Calculated properties

a calculation of effective masses (r2SCAN on HSE06's structure, without spin-orbit coupling) gives BaNNbO2 (No. 46) a lowest hole effective mass in any crystal direction of 0.15 m₀, a highest hole effective mass in any crystal direction of 3.86 m₀, a separation ΔE between the top valence band and the next lower band at the hole band edge of 1.01 eV, a minimum energy separation to the next conduction band for states near the CBM of 0.24 eV, a minimum splitting between the top two valence bands near the VBM of 0.92 eV and a direction-averaged effective mass of electrons or holes, whichever is heavier (r2SCAN) of 0.36 m₀.
DFT-PBEsol predicts that Li2AgSn2 (I41/amd) has a formation energy per atom of -0.34 eV/atom.
DFT-r2SCAN predicts that CoGe2 (No. 225) has a net magnetization of 0.00 μB per atom.
DFT-HSE06 gives Ca3Ga2O12Ti3 (No. 230) a computed minimum direct energy gap of 5.69 eV.